| crystal | case | functional | result |
|---|---|---|---|
| 2H-AlN | (V$_{\mathrm{Al}}$–S$_{\mathrm{N}}$) defect complex, defect charge 0, total spin 1, approximate point group Cs | r2SCAN on HSE06 geometries | spin population summed over all Al atoms 0.03 electrons; spin population summed over all N atoms 1.88 electrons; spin population summed over all S atoms 0.09 electrons |
| θ-Al$_2$O$_3$ | (Hf$_{\mathrm{Al}}$–Hf$_{\mathrm{Al}}$) defect complex, spin-1/2 complex with charge +1 and roughly Cs symmetry, on one Al site with 6 bonds to O averaging 1.93 Å and another with 6 averaging 1.93 Å | DD-PBE0 on HSE06 geometries | spin population summed over all Al atoms 0.02 electrons; spin population summed over all Hf atoms 0.69 electrons; spin population summed over all O atoms 0.28 electrons |